bare W(110) versus amorphous Si$_3$N$_4$ with surface densities of 4.3 nm⁻² NH$_2$ and 4.3 nm⁻² NH, initial uptake of WF6 with no inhibitor, gas-phase precursor at a pressure of 10 Pa / transition-state theory on optB88-vdW//r2SCAN+rVV10 (no better than guessing on published processes) (remark: r2SCAN+rVV10 missed its lab check on sticking probabilities; first steps on ideal surfaces, not a film's selectivity; one patch of a glass that a learned potential made; the slab has a lower form; this approach missed its lab check on selectivity) / log10 of the uptake rate on W(110) over that on Si3N4 (250 °C) 0.0 / log10 of the uptake rate on W(110) over that on Si3N4 (400 °C) 0.3 / log10 of the uptake rate on W(110) over that on Si3N4 (550 °C) 0.5